crystal	system	theory	remark	r(La_attacked–O_leaving) [Å]	internuclear distance r between the attacked lanthanum and the nitrogen of the attacking molecule [Å]	distance between the N of the molecule and the transferred H [Å]	distance d(O–H) between the leaving and transferred atoms [Å]
amorphous LaAlO3 network	reaction La-O + NH3 → La-NH2 + H-O of one molecule with one La-O bond, at one 2.79 Å bond picked for a low transition state, with the attacked La bonded to 6 O, and the leaving O to 4 La at angles of 87°, 127° and 130° to the bond, in the product	r²SCAN+rVV10	a learned potential made the glass; other bonds change too; the attacked bond doesn't fully break	2.95	2.88	1.54	1.02